Simulation summary

According to DFT-HSE06, an In vacancy near the interface of Al₂O₃ on In-terminated InP(001) (3.5 Å into the InP from interface 1, the upper cation-terminated (001) face of InP against Al₂O₃, site bonded to 4 P) (remark: one site in one model; one charge is only metastable; the defect moves or rebonds away from this site; includes a wider rearrangement of the stack; this method missed its lab check) has a vertical charge transition level above the InP VBM (charge 0 → -1) of 1.81 eV, a structural relaxation energy after vertical charging, q = 0 to q = -1 of 0.36 eV, a vertical charge transition level above the InP VBM (charge -1 → 0) of 1.07 eV, a structural relaxation energy after vertical charging, q = -1 to q = 0 of 0.39 eV and a mass-weighted displacement ΔQ between charge states 0 and -1 of 5.7 amu^½ Å.